Formula & System & Method & Remark & Result \\
\hline
La0.92Hf0.08OxNy glass (N/(N+O) = 0.08) & - & r²SCAN+rVV10 & a learned potential made the glass & optical dielectric constant 4.57; static relative permittivity 28.8 \\
Y0.4O0.6 glass & interstitial O (O_i), arithmetic mean over sites & DFT-HSE06 & this method missed its lab check; a learned potential made the glass; only 3 of 6 sites gave a value & unrelaxed charge transition level from E_VBM, +1 → 0 in the +1 geometry 2.86 eV; unrelaxed charge transition level, energy below E_CBM, +1 → 0 in the +1 geometry 2.29 eV \\